Simulation summary

According to r²SCAN, FeRuTe₄ (P2/m, #10) has a B0 of 105 GPa.
According to r²SCAN, Sr₄AlSn₈ (Pmm2, #25) has an average partial charge on strontium by Bader partitioning of 1.37 e, an average partial charge on aluminum by Bader partitioning of 0.73 e and an average partial charge on tin by Bader partitioning of -0.77 e.
According to r2SCAN+U, Li₅Fe₃Sn₂O₁₀ (P1̄, #2) has an average partial charge on lithium by Bader partitioning of 0.91 e, an average partial charge on iron by Bader partitioning of 1.58 e, an average partial charge on tin by Bader partitioning of 2.50 e and an average partial charge on oxygen by Bader partitioning of -1.43 e.
According to r2SCAN+rVV10, Cs₃In₂Cl₇ (I4/mmm, #139) has an absorption cross section per unit volume of a small sphere in water from 400 to 700 nm of 0.42 μm²/μm³ and an absorption cross section per unit volume of a small sphere in water from 700 to 1350 nm of 26 μm²/μm³.
According to r2SCAN+rVV10, BaAu₂SiSeS₃ (P1, #1) has a first-order pressure coefficient of the electronic gap of -140 meV/GPa, a calculated volume deformation potential of the band gap aV of 4.92 eV, a calculated volume deformation potential of the minimum direct band gap of 5.62 eV and a bulk modulus of elasticity of 35.0 GPa.
At the r2SCAN+rVV10 level, InTi₃S₆ (P3̄m1, #164) shows an E_form of -1.38 eV atom⁻¹.
According to r²SCAN, Y₂Pd₃Ag₂ (C2/m, #12) has an interband imaginary permittivity ε″ at 3 eV of 11 and an interband imaginary permittivity ε″ at 5 eV of 8.5.
According to r2SCAN+U, SrCa₇Mn₅Ti₃O₂₄ (Cm, #8) has an electron density-of-states effective mass of 0.61 mₑ, a NC (300 K) of 1.2e+19 per cm³, an E(next same-spin CB) − E(lowest CB) of 0.16 eV, an energy of the opposite-spin conduction band minimum above the CBM of 0.23 eV, a valence-band hole effective mass of 1.8 mₑ and a DOS effective mass m*_DOS (holes) of 2.2 mₑ.